Simulation summary

intermetallic MgAg<sub>6</sub>Al<sub>6</sub> (P6/mmm, hexagonal); DFT-r2SCAN; theoretical VBM–CBM gap 0.00 eV